First-principles data

| Crystal | System | Method | Closest-contact distance between adsorbate F and surface Ru atoms not bonded to each other [Å] | Largest change in C–F bond distance upon adsorption [Å] |
|---|---|---|---|---|
| CF4 on the bare ruthenium (0001) surface | molecularly adsorbed at 0.99 per nm² | r²SCAN+rVV10 | 3.25 | -0.003 |